DFT results

* ZrGeSi2O8 (C2/m, no. 12): GLLB-SC direction-averaged hole mass mh (harmonic mean) 1.848 mₑ